Calculated properties

[DFT (PBEsol)] SiGe (space group R-3m, rhombohedral), +3% biaxial strain parallel to (11-20), zero out-of-plane strain: lowest q = 0 optical phonon frequency ν_opt (minus sign if imaginary) = 56.51 cm-1
[DFT (r2SCAN)] CuCd2GaTe4 (space group I-42m, tetragonal): formation energy = -0.4 eV atom⁻¹